Simulation summary

Cu2GeSe3 [P31m, trigonal], neutral vacant Ge site, 36-atom supercell by r²SCAN => near-Fermi-level density of states (DOS, window half-width ≈ 0.4 eV) 0.415 states/eV per atom
VCr3Pt12 [Im-3m, cubic] by PBEsol => enthalpy of formation -0.31 eV per atom
TiTa2C2 [C2/c, monoclinic] by PBEsol => near-Fermi-level density of states (DOS, window half-width ≈ 0.4 eV) 0.491 states/eV per atom
InAlPAs [P-4m2, tetragonal] by SCAN => calculated largest energy gap near the Fermi level 1.588 eV, calculated energy of the lowest unoccupied state relative to the highest occupied state 1.588 eV